{"compound": "zinc-blende SiGe", "space_group": "F-43m", "system": "Ta on Si's site, an ordered alloy, charge 0, spin 1/2, about D2d symmetry, nucleus: Ge with 4 Si at 2.39 to 2.40 Å, 6.07 Å from the atom with the most spin, mean of 8 alike", "method": "HSE06", "remark": "the isotropic part lacks core polarization", "a_iso(⁷³Ge) [MHz]": -0.37, "⁷³Ge dipolar hyperfine constant T (A∥ = a_iso + 2T) [MHz]": -0.06}
{"compound": "Ge", "system": "C–vacancy pair (C_{Ge}–V_{Ge}), at the measured lattice, charge -3, spin 1/2, about Cs symmetry, nucleus: Ge with 4 Ge at 2.45 to 2.49 Å, 3.54 Å from the atom with the most spin, mean of 2 alike", "method": "HSE06", "remark": "the isotropic part lacks core polarization", "a_iso(⁷³Ge) [MHz]": -15.8, "⁷³Ge dipolar hyperfine constant T (A∥ = a_iso + 2T) [MHz]": -2.80}
{"compound": "argutite (GeO2)", "system": "Mn substitutional on Ge, charge -1, spin 2, about D2h symmetry, nucleus: Ge with 6 O at 1.81 to 1.92 Å, 3.45 Å from the atom with the most spin, mean of 4 alike", "method": "DD-PBE0 on HSE06 geometries", "remark": "the isotropic part lacks core polarization", "a_iso(⁷³Ge) [MHz]": -1.87, "⁷³Ge dipolar hyperfine constant T (A∥ = a_iso + 2T) [MHz]": -0.10}
{"compound": "cubic Y2O3", "space_group": "Ia-3", "system": "Ge on Y's site next to N on O's site, charge +1, spin 1/2, on the Y site with 6 O at a mean 2.28 Å, about C1 symmetry, nucleus: Ge with 3 O at 1.82 to 1.83 Å and 1 N at 1.86 Å, part of the defect, 1.86 Å from the atom with the most spin", "method": "DD-PBE0 on HSE06 geometries", "remark": "the isotropic part lacks core polarization", "a_iso(⁷³Ge) [MHz]": 24.3, "⁷³Ge dipolar hyperfine constant T (A∥ = a_iso + 2T) [MHz]": 0.47}